Simulation summary

compound & space group & theory & valence-band separation E$_{v1}$ − E$_{v2}$ [eV] \\
\hline
hexagonal Ca$_{6}$InN$_{5}$ & P6$_{3}$/mcm, hexagonal & r2SCAN & 0.00 \\
monoclinic CsRbGeOS$_{2}$ & C2/m, monoclinic & r2SCAN+rVV10 & 0.01 \\
triclinic FrTaSiS$_{5}$ & P-1, triclinic & r2SCAN+rVV10 & 0.09 \\
orthorhombic C$_{2}$PN$_{3}$Cl$_{4}$ & Cmcm, orthorhombic & r2SCAN+rVV10 & 0.00 \\
tetragonal Mg$_{2}$Cd$_{3}$TeS$_{4}$ & I-4m2, tetragonal & r2SCAN+rVV10 & 0.73 \\
CaZrO3 & R3c & r2SCAN & 0.00 \\
monoclinic Zr$_{5}$Ti$_{7}$O$_{24}$ & Pc, monoclinic & r2SCAN & 0.00 \\
monoclinic Rb$_{2}$MoO$_{4}$ & - & r2SCAN & 0.06 \\